First-principles data

Calculations on monoclinic MgSbS2Cl (C2/m) with HSE06 yield a calculated minimum vertical gap between the valence and conduction bands of 2.85 eV.
Calculations on tetragonal CuAl5Te8 (P-42m) with HSE06+D3 yield a calculated minimum vertical gap between the valence and conduction bands of 1.65 eV, a calculated band gap including spin-orbit coupling of 1.45 eV, a theoretical density of 5.05 g/cm³ and a formation energy ΔEcp relative to the most competing phases of 8 meV atom⁻¹.
Calculations on orthorhombic Ca3Zr2O7 (Cmc21) with HSE06 yield a calculated minimum vertical gap between the valence and conduction bands of 5.77 eV.
Calculations on tetragonal MgZnSi2As4 (I-4) with HSEsol yield a calculated minimum vertical gap between the valence and conduction bands of 1.70 eV, a calculated band gap including spin-orbit coupling of 1.64 eV, a theoretical density of 4.19 g/cm³ and a formation energy ΔEcp relative to the most competing phases of 14 meV atom⁻¹.
With HSE06, we obtain for monoclinic Sr5Ga6O14 (P21/c) a calculated minimum vertical gap between the valence and conduction bands of 4.76 eV and a calculated band gap including spin-orbit coupling of 4.76 eV.
Calculations on cubic Bi3In5O12 (Ia-3d) with HSE06 yield a calculated minimum vertical gap between the valence and conduction bands of 3.76 eV, a calculated band gap including spin-orbit coupling of 3.26 eV, a theoretical density of 8.01 g/cm³ and a formation energy ΔEcp relative to the most competing phases of 122 meV atom⁻¹.
Calculations on cubic MgCd3S4 (P-43m) with HSE06+D3 yield a calculated minimum vertical gap between the valence and conduction bands of 2.77 eV, a calculated band gap including spin-orbit coupling of 2.75 eV, a theoretical density of 4.27 g/cm³ and a formation energy ΔEcp relative to the most competing phases of 31 meV atom⁻¹.
Calculations on trigonal Sr3ZnTa2O9 (P-3m1) with HSE06 yield a calculated minimum vertical gap between the valence and conduction bands of 5.29 eV.